Calculated properties

bare Si(100), with buckled dimers (p(2×2)), surface Si atom (bonded to 3 Si, and to Mo of the adsorbate; 0.3 Å below the adsorbate-free surface's top heavy atom) beside the adsorbed product of the step MoO2Cl2 → MoO2Cl* + Cl*, coverage 0.85 per nm² by HSE06 ΔSCF on r2SCAN+rVV10 geometries (remark: its lab check passed, but had no case like this; the product may have lower forms; less sure, as electrons probably drifted into a level that the hole pulls down) -> Si 2p3/2 BE (vs. E_vac of the adsorbate-free surface, one-point calibration to experiment) 104.40 eV, Si 2p3/2 binding energy shift relative to the substrate peak 0.10 eV